First-principles data

According to PBE, Ga3AlN3As (P3m1) has a formation enthalpy of -0.34 eV/atom.

At the PBE level, Fe<sub>3</sub>Pb (Fm-3m, #225) shows a total magnetic moment per atom of 1.65 μB per atom.

According to MACE-MPA-0 (machine-learned potential), IrCo (R-3m, #166) (under uniaxial strain of -1.2% in the [0001] direction) has an E<sub>strain</sub> of 2.465 meV atom⁻¹ and a tension-positive uniaxial stress of -5.129 GPa.

According to r²SCAN, Ta<sub>6</sub>CN<sub>2</sub> (C2/m, #12) (biaxial ε<sub>∥</sub> = -2.4%, (001) plane) has a largest Ta–ligand distance in the first coordination shell of 2.178 Å and a (001) out-of-plane strain of 2.621 %.